Computed values

LiAgGa₂S₄ (space group I4̄) was studied in HSE06, where its magnetic moment per atom equals 0.00 Bohr magnetons per atom.

Within r²SCAN, MgHg₂Te₃ (space group Cc) is found to have a lattice contribution to the thermal conductivity along a at 300 K (Boltzmann transport, r2SCAN functional) of 0.58 W m-1 K-1, a component of the lattice thermal conductivity tensor along b at 300 K (DFT-r2SCAN, BTE) of 0.46 W m-1 K-1, a c-axis phonon thermal conductivity κ_ph at T = 300 K (Boltzmann transport equation, r²SCAN meta-GGA) of 0.62 W m-1 K-1, a thermal-conductivity-weighted median phonon mean free path at 300 K from r2SCAN BTE calculations of 46.4 nm, a lattice contribution to the thermal conductivity at 300 K (directional average, single isotope per element, r2SCAN + BTE) of 0.55 W m-1 K-1 and a 4ph scattering rate Γ_4ph normalised by the total rate for heat-carrying modes at 300 K (BTE with r2SCAN force constants) of 30.7 %.

a Zr₆ON(112̄3) slab (space group P3̄1c) was studied in r²SCAN, where its surface energy σ equals 1.93 J/m^2.

The (310) surface of In3GaTe4 (space group I-42m) was studied in r²SCAN, where its surface energy σ equals 0.14 J/m^2.

Within r²SCAN, Li₂Mn₃O₇ (space group P1̄) is found to have a K_0 of 100 GPa.

Mg₄TeSe₃ (space group R3m) (temperature: 300, mass of: Mg, mass: 112.4) was studied in Boltzmann equation in r²SCAN, with Mg's mass set to 112.4, where its Tr(κ_ph)/3 at T = 300 K from the phonon Boltzmann equation at the r2SCAN level, with one atomic species assigned a different mass equals 7.73 W m-1 K-1, its lattice thermal conductivity along the most conductive direction at 300 K (BTE, r2SCAN, atomic mass of one element changed) equals 8.41 W m-1 K-1, its lowest directional κ_L at 300 K (r2SCAN, phonon BTE, mass of one element altered) equals 6.37 W m-1 K-1, its lattice thermal conductivity anisotropy κ_max/κ_min at 300 K with one element's mass changed (BTE, r2SCAN) equals 1.32, its mean phonon thermal conductivity of the isotopically pure crystal at 300 K from the Boltzmann transport equation in r2SCAN, with the mass of one element altered equals 8.09 W m-1 K-1 and its mean phonon Γ/ω at 300 K (r2SCAN BTE, atomic mass of one species altered) equals 1.30 %.

Ga₂AlSb₃ (space group I4̄m2) was studied in r²SCAN+rVV10, where its K_0 equals 56 GPa.

Within G0W0@r²SCAN+U with spin-orbit coupling, ferropseudobrookite (FeTi₂O₅) (start: r²SCAN+U) is found to have an E_g (G0W0+SOC, starting from r2SCAN+U) of 1.20 eV and a splitting between majority- and minority-spin conduction band minima (r²SCAN+U+G0W0, SOC included) of 0.00 eV.

Within r²SCAN+rVV10, Ti4InAlN2 (space group P-3m1) is found to have a thermal-conductivity-weighted median phonon mean free path at 300 K from r2SCAN BTE calculations of 35.6 nm and a 4ph scattering rate Γ_4ph normalised by the total rate for heat-carrying modes at 300 K (BTE with r2SCAN force constants) of 5.6 %.

MgBe₂Se₃ (space group Cmc2₁) (temperature: 900, bands: hse06, carriers: electrons, doping: 19) was studied in perturbation theory (r²SCAN), where its high-frequency dielectric constant ε_∞ used in the AMSET calculation equals 5.2.

MgCdTe₂ (space group P4̄m2) was studied in r²SCAN, where its r2SCAN high-frequency relative permittivity equals 6.05.

TiTa5C4 (space group C2/m) was studied in r²SCAN, where its width of the spectral range with hyperbolic behavior equals 0.00 eV, its CIELAB chroma C*_ab equals 2, its lightness in CIE L*a*b* colour space equals 75.8, its CIELAB a* equals 0.00, its b* equals 2 and its smallest eigenvalue of the plasma frequency tensor equals 2.37 eV.

ZnSn(BO₃)₂ (space group R3̄) was studied in HSE06, where its lattice thermal conductivity (LTC) along the highest-LTC direction, HSE06-BTE, 300 K equals 9.92 W m-1 K-1.

Zn₂SiO₄ phase III was studied in r²SCAN, from the elastic constants, where its polycrystalline longitudinal sound velocity equals 5.71 km s⁻¹, its polycrystalline shear wave velocity v_s equals 3.01 km s⁻¹ and its Debye characteristic temperature from elastic data equals 431 K. Measurements on Zn2SiO4 (willemite, R-3) find a Debye temperature of 815 K (298 K, calorimetric, effective value from heat capacity at room temperature).

Within r²SCAN+rVV10, with independent particles, NaBa₂O (space group Cmme) is found to have an optical constant k of the film at 193 nm of 0.49, a n (film, λ = 193 nm) of 1.20 and a thickness for OD 3 at 193 nm of 222 nm.

Cu₂GaBSe₄ (space group I4̄) was studied in r²SCAN, where its magnetic moment per atom equals 0.00 Bohr magnetons per atom.